Compound & Symmetry & System & Theory & Result \\
\hline
monoclinic Sr3Zn2Sb4 & C2/m & element: Sb & r2SCAN, calibrated & antimony-121 chemical isomer shift 0.70 mm/s \\
trigonal Mn5Ge & P-3m1 & - & r2SCAN meta-GGA & volume per atom 14.7 Å³ per atom \\
Li3CuFe2O6 & C2/m & - & HSE06 hybrid DFT & computed bandgap energy 1.94 eV \\
triclinic KCu2AsS3 & P-1 & (2-10) facet & r2SCAN meta-GGA & surface energy γ 0.31 J m-2 \\
cubic Nb6GaSn & Pm-3 & (210) facet & r2SCAN meta-GGA & WF 4.23 eV \\
orpiment (As2S3) & - & (010) facet & r2SCAN+rVV10 & surface energy γ 0.17 J m-2 \\
ZnSn(BO3)2 & R-3 & - & HSE06 hybrid DFT & volume per atom 9.7 Å³ per atom \\
hexagonal TiVB4 & P6/mmm & (11-24) facet & r2SCAN meta-GGA & surface energy γ 2.85 J m-2 \\
LiNb5O8 & P21/c & (10-2) surface & r2SCAN meta-GGA & WF 3.57 eV \\
bilayer Ruddlesden-Popper Sr3Mo2O7 & - & (001) facet & r2SCAN meta-GGA & surface energy γ 0.84 J m-2 \\
Co8N & Fm-3m & - & r2SCAN meta-GGA & max. atomic moment 2.12 μ_B; μ_0M_s 1.70 T; magnitude of the spin polarization at the Fermi level 68 %; ferromagnetic stabilization energy relative to the lowest competing magnetic order 63 meV per magnetic atom \\
IrTaO4 & I41md & - & r2SCAN+rVV10 & bulk modulus 271 GPa \\